First-principles data

crystal  symmetry  system  functional  remark  result
Pb3CdSeTe3  Amm2  -  PBEsol  -  conduction-band effective mass 0.21 m_0
TiNa2Rb2Se4  C222  -  PBEsol  doubtful  conduction-band effective mass 1.74 m_0
PbNb5  Cmmm  -  PBEsol  -  lowest zone-center optical phonon frequency (negative if imaginary) 81.01 1/cm
GaZnPt2Sr  I-4m2  -  PBEsol  -  DOS within ~0.2 eV of EF 0.430 states/eV per atom; ħω_p (directional average) 5.520 eV; ωp (basal plane) 5.673 eV; Drude plasma energy ħω_p along the c axis 5.202 eV; ρ × λ (directional average) 12.57 10⁻¹⁶ Ω m²; ρ0λ within the basal plane 11.76 10⁻¹⁶ Ω m²
HfTi5Sb2  P-4m2  -  PBEsol  -  calculated band gap Eg 0.00 eV
Ag2CuMg3  P4/mmm  on the lattice of Mg3AuAg2  r2SCAN  -  c-axis resistivity–mean free path product 10.15 10⁻¹⁶ Ω m²
ZnMg2O3  I4/mmm  -1.2% uniaxial strain along [110]  PBE0  -  calculated band gap Eg 4.99 eV
LiRbCl2  P4/nmm  +0.8% uniaxial strain along [001]  HSE06  -  calculated smallest valence-to-conduction band gap at the same k-point 6.436 eV
AlScY2N4  Pmmm  -  PET-MAD-S 1.6 (machine-learned potential)  -  G_VRH 123.4 GPa; E_VRH 299.2 GPa; νH 0.212; longitudinal sound velocity vl (polycrystalline) 8.178 km/s; polycrystalline shear wave velocity 4.943 km/s; Debye characteristic temperature from elastic data 699.7 K
Ba4SbICl4  Cm  +1.5% uniaxial strain along [010]  r2SCAN  -  a-axis length 19.06 Å; length of lattice vector b 5.006 Å; c-axis lattice parameter 8.226 Å; crystal density 3.979 g/cm^3; mean nearest-neighbor separation 3.205 Å; d_min(Ba–first shell) 3.054 Å
Ga2Ag2SeSTe2  P1  -  r2SCAN  -  lowest zone-center optical phonon frequency (negative if imaginary) 27.57 1/cm
1T-TiSe2  P-3m1  -  LDA  -  DOS within ~0.2 eV of EF 0.340 states/eV per atom; Fermi velocity averaged over the Fermi surface 3.633 10⁵ m/s
BiGaMg2O6  R3  -1.5% biaxial strain in the (10-10) plane  PBEsol  -  εs 13.5
In2Sn5TiO2  I4/mmm  -  PBEsol  -  bulk modulus B0 60 GPa
RuCuAl4  R-3m  -  r2SCAN  -  a-axis length 4.083 Å; c-axis lattice parameter 20.31 Å; crystal density 4.630 g/cm^3; mean nearest-neighbor separation 2.501 Å
Al2Sr3As3P  C2  -2.4% uniaxial strain along [100]  HSE06  -  calculated smallest valence-to-conduction band gap at the same k-point 1.936 eV; strain energy per atom 3.798 meV per atom; uniaxial stress σ (positive in tension) -1.886 GPa
InCuNiHf  F-43m  -  HSE06  -  cell volume per atom 15.7 Å³/atom
Ni2AuGa  P4/mmm  -2.4% biaxial strain in the (001) plane  PBEsol  -  cell volume per atom 12.5 Å³/atom
RhLa2  R-3m  -2.4% biaxial strain in the (0001) plane, other dimensions held  PET-MAD-S 1.6 (machine-learned potential)  without LO-TO splitting  highest phonon wavenumber at q = 0 (without LO–TO splitting) 141 1/cm
HOF  P2_12_12_1  -  r2SCAN+D4  -  cell volume per atom 8.8 Å³/atom
GaIr2Sr2Si  P4mm  -  MS2  -  DOS within ~0.2 eV of EF 0.512 states/eV per atom
Al4PAs3  Pmm2  -  r2SCAN  doubtful  hole eff. mass (directional harmonic avg.) 0.323 m_0
GePbC3  R-3m  -  SCAN+rVV10  -  cell volume per atom 13.3 Å³/atom
Al3Ir4Mo  P4/mmm  -  PBEsol  -  DOS within ~0.2 eV of EF 0.692 states/eV per atom; G_VRH 110.0 GPa; E_VRH 289.0 GPa; c11 385.9 GPa; c12 211.5 GPa; c13 194.6 GPa